DFT results

When AlGa3P4 [R3m] is calculated with PBE+D3(BJ), the electron band mass is 0.34 m_e.
We ran SCAN on hexagonal GaKO2 [P63/mmc, No. 194] and found that its electron band mass is 0.38 m_e.
We ran DFT-LDA on monoclinic Mo4SSe7 [Pm, No. 6] (+3% biaxial strain in the (001) plane, other dimensions held) and found that its electron band mass is 0.65 m_e.
When monoclinic WMoO6 [Pm, No. 6] (+1.5% biaxial strain in the (001) plane) is calculated with revPBE (remark: doubtful), the electron band mass is 1.05 m_e.